DFT results

At the HSE06 ΔSCF on r2SCAN geometries level, a Zn atom (with a share of the trapped electrons; neighbours O at 2.01, 2.05 and 2.14 Å; nearest metal Ga at 2.42 Å; 3.24 Å from the defect) at interstitial H (charge -1; as a hydroxyl; nearest metals Zn at 2.4 Å, Zn at 2.6 Å, In at 2.8 Å, Zn at 3.2 Å and In at 3.3 Å) in amorphous InGaZnO4 of low density (5.53 g/cm³) (remark: not checked against measurements; a learned potential made the glass; metals trap two of the electrons, and in HSE06 such forms are almost never as stable as charge +1; without the cell's charged background, about 0.2 eV higher per unit of positive charge) shows a Zn 2p BE shift vs. mean Zn BE of the defect-free film of -0.10 eV.